Within HSE06 hybrid DFT, Li on Ga's site next to O on N's site in wurtzite GaN in P63mc (charge +1, spin 1, about C1 symmetry, nucleus: Ga with 4 N at 1.92 to 1.95 Å, 1.95 Å from the atom with the most spin) is found to have an e²qQ/h for ⁶⁹Ga of 13.4 MHz, an asymmetry parameter of the electric-field-gradient (EFG) tensor of 0.55, a Voronoi spin population of the atom of -0.007 electrons, a PAW-sphere s spin population of the atom of -0.006 electrons, a N<sub>p</sub>↑ − N<sub>p</sub>↓ in the atom's PAW sphere of -0.011 electrons and a d-orbital spin population in the atom's PAW sphere of 0.009 electrons.

Al on the Ga site paired with Zn on the Ga site (Al<sub>Ga</sub>–Zn<sub>Ga</sub>) in beta-gallium sesquioxide (charge +1, spin 1, on the Ga site with 4 O at a mean 1.84 Å and the Ga site with 6 O at a mean 2.00 Å, about C1 symmetry, nucleus: Ga with 4 O at 1.81 to 1.91 Å, 4.82 Å from the atom with the most spin) was studied in DD-PBE0 on HSE06 geometries, where its e²qQ/h for ⁶⁹Ga equals 31.1 MHz and its Voronoi spin population of the atom equals -0.006 electrons.